Calculated properties

- NbIrTiAl (F-43m): hybrid DFT (HSE06) (remark: not the ground state) net spin moment 0.7 μB/atom